Computed values

DFT (PBEsol) run on Sr2Au3Si (R-3m, #166) finished: average volume per atom = 21.3 Å^3/atom
DFT (PBEsol) run on AlPSSe3 (P1, #1) finished: formation enthalpy = -0.41 eV per atom
v2-sregTM run on GaIn3As4 (P-3m1, #164), [1-100]–[0001] shear strain: +1.5% (remark: doubtful) finished: density of states within about 0.2 eV of the Fermi energy = 0.382 states/eV per atom
DFT (PBEsol) run on Sc3PtZn3Si2 (P-62m) finished: density of states within about 0.2 eV of the Fermi energy = 0.411 states/eV per atom, G_H = 57.97 GPa, Hill Young's modulus E_H = 149.0 GPa, elastic constant C11 = 179.7 GPa, elastic constant C12 = 51.57 GPa, elastic constant C13 = 105.6 GPa
HSE12s run on NaAg3HfS4 (P-43m, #215), [001]–[110] shear strain: +1.12% finished: theoretical smallest direct gap = 3.067 eV
SG4 run on AgAlSiTe4 (I-4, #82) finished: electron effective mass = 0.39 m₀
HSE06+BSE run on alpha-trizinc divanadate finished: E_B of the lowest-lying direct exciton = 0.826 eV, lowest bright exciton energy = 3.998 eV, n_BSE(589 nm) = 2.238
DFT (PBEsol) run on MgSnN2 (I-42d) finished: lowest q = 0 optical phonon frequency ν_opt (minus sign if imaginary) = 161.9 cm-1
PET-OMat-S+D3(BJ) (machine-learned potential) run on BaSrPH (P63mc, #186) (remark: without LO-TO splitting) finished: top zone-centre optical mode = 901 cm-1
hybrid DFT (HSE06) run on Ti2RhN (R-3m, #166) finished: density of states within about 0.2 eV of the Fermi energy = 0.571 states/eV per atom, ⟨v_F⟩ = 4.038 10⁵ m/s
DFT (LDA) run on 4H-germanium (P63/mmc, #194) (remark: without LO-TO splitting) finished: top zone-centre optical mode = 293 cm-1; vs lab value: Ge (diamond, Fd-3m): highest zone-centre phonon = 300.6 cm⁻¹ (Raman)
OFR2 run on BaAu3Si (Pm-3m, #221) finished: average volume per atom = 23.8 Å^3/atom
DFT (r2SCAN) run on BaMgInSn2 (I-4m2, #119) finished: average volume per atom = 30.3 Å^3/atom
HSE06+D3(BJ) run on YZnAsS (R-3m, #166) (remark: without LO-TO splitting) finished: top zone-centre optical mode = 330 cm-1
DFT (PBEsol) run on Cu2ZnSiS3Se (Cm, #8) finished: compression modulus = 87 GPa
SCAN run on CrIr3 (Pm-3m, #221), +3% strain along [111], no Poisson relaxation finished: density of states within about 0.2 eV of the Fermi energy = 0.696 states/eV per atom, ⟨v_F⟩ = 5.677 10⁵ m/s, spin polarisation in the vicinity of the Fermi level = 38.43 %, maximum site-projected spin moment = 2.429 Bohr magnetons
PBEsol+D3(BJ) run on SrCu (R-3m, #166) finished: density of states within about 0.2 eV of the Fermi energy = 0.565 states/eV per atom, ⟨v_F⟩ = 4.894 10⁵ m/s
DFT (LDA) run on Sc3Zn2Ga (P4/mmm, #123) finished: density of states within about 0.2 eV of the Fermi energy = 0.853 states/eV per atom
optPBE-vdW run on TiSnS2Te2 (P3m1) finished: formation enthalpy = -0.61 eV per atom
DFT (r2SCAN) run on β-gallia, (001) biaxial strain, ε = +2% finished: E_strain = 9.329 meV per atom, mean in-plane stress (negative in compression) = 7.037 GPa
optB86b-vdW run on AlB3N4 (P-4m2, #115) finished: theoretical smallest direct gap = 3.523 eV
WC run on V4In2CO (P-3m1, #164) finished: density of states within about 0.2 eV of the Fermi energy = 0.742 states/eV per atom
DFT (r2SCAN) run on BaLa2O2 (I4/mmm, #139) finished: formation enthalpy = -2.41 eV per atom
DFT (PBEsol) run on PdCoIn2 (Fm-3m, #225) finished: formation enthalpy = -0.16 eV per atom